Simulation summary

zirconium nitride (P6₃/mmc), P-on-N substitution, dopant: P, 5.56%
functional: PBE
lattice constant a: 3.229 Å
lattice constant c: 5.749 Å
mean distance from the doped site to its 6 nearest neighbours: 2.488 Å
change in volume per atom: 2.847 %

PdBi (P6₃/mmc), Cd-on-Bi substitution, substitution level 1/16
functional: PBE
lattice constant a: 4.309 Å
lattice constant c: 5.740 Å
mean distance from the doped site to its 6 nearest neighbours: 2.855 Å
change in volume per atom: -0.768 %

chalcopyrite zinc silicon arsenide, Bi-on-Si substitution, substitution level 1/8
functional: r2SCAN
lattice constant a: 5.652 Å
lattice constant c: 11.11 Å
mean distance from the doped site to its 4 nearest neighbours: 2.738 Å
change in volume per atom: 3.366 %

K₂CdSe₂O₆ (R-3m), Sr-on-K substitution, dopant: Sr, 25%
functional: PBEsol
lattice constant a: 5.750 Å
lattice constant c: 18.74 Å
mean distance from the doped site to its 9 nearest neighbours: 2.865 Å
change in volume per atom: 0.732 %